DFT results

Sr2Pd4Ga3Sn (P-4m2) was studied in r2SCAN, where its 5s-projected electron count per Sn site in the occupied bands equals 1.4, its occupied Sn 5s band center relative to the Fermi level equals -7.53 eV, its 5p-projected electron count per Sn site in the occupied bands equals 2.8 and its occupied Sn 5p band center relative to the Fermi level equals -2.92 eV.
Within r2SCAN, MgRuIr2Ga4 (R-3m) is found to have a hyperbolic bandwidth of 0.06 eV and a mean imaginary part of the interband dielectric function from 800 to 2500 nm of 22.
Within r2SCAN, Cu4BiP10 (R3m) is found to have an intensity reflection coefficient at 450 nm of 41 %, an intensity reflection coefficient at 550 nm of 38 %, an intensity reflection coefficient at 633 nm of 39 % and an intensity reflection coefficient at 650 nm of 39 %.
Within r2SCAN, Zr2FeCo3 (R-3m) is found to have a resistivity × MFP, worst axis of 16.7 ×10⁻¹⁶ Ω m² and a current spin polarisation P of 46 %.
Within r2SCAN, Ba2RhZn (P21/m) is found to have a 5p-projected electron count per Ba site in the occupied bands of 6.0, an occupied Ba 5p band center relative to the Fermi level of -14.12 eV, a 4d-projected electron count per Rh site in the occupied bands of 9.0, an occupied Rh 4d band center relative to the Fermi level of -1.82 eV, a 3d-projected electron count per Zn site in the occupied bands of 10 and an occupied Zn 3d band center relative to the Fermi level of -7.30 eV.
Cs2Ac2PaSe6 (C2/m) was studied in r²SCAN+rVV10 shifted to the HSE06 gap, where its calculated absorption onset energy minus bandgap equals 0.03 eV, its direct optical absorption onset E_onset at 10 μm⁻¹ equals 4.45 eV, its direct optical absorption coefficient α at λ = 589 nm equals 0.00 per μm and its ideal solar conversion efficiency of a 0.5 micron thick PV cell without phonon-assisted absorption equals 9.5 %.
Within r2SCAN, Fe4Zn5 (I4/mmm) is found to have an intensity reflection coefficient at 450 nm of 50 %, an intensity reflection coefficient at 550 nm of 57 %, an intensity reflection coefficient at 633 nm of 57 % and an intensity reflection coefficient at 650 nm of 58 %.
Within r2SCAN, RbNaCu2F8 (I-4) is found to have an effective mass of electrons in the (001) plane of 7.8 m_e.
Within r2SCAN, TaV2Sn (P4/mmm) is found to have an intensity reflection coefficient at 450 nm of 52 %, an intensity reflection coefficient at 550 nm of 56 %, an intensity reflection coefficient at 633 nm of 58 % and an intensity reflection coefficient at 650 nm of 58 %.
Within r2SCAN, RhAl2 (I4/mmm) is found to have a resistivity × MFP, worst axis of 18.0 ×10⁻¹⁶ Ω m².
CaN2I2 (C2/m) was studied in r²SCAN+rVV10, where its volume per atom equals 33.8 A^3/atom.
Within r2SCAN, Au5Al (C2/m) is found to have a Fermi-level DOS projected onto Au 5d orbitals (per eV per Au atom) of 0.083 and a Fermi-level DOS projected onto Al 3p orbitals (per eV per Al atom) of 0.33.